Computed values

CuAg$_{3}$In (Cm, monoclinic) was studied in r2SCAN, where its average distance from Ag to its 12 nearest neighbors equals 2.892 Å and its average distance from Cu to its 12 nearest neighbors equals 2.875 Å.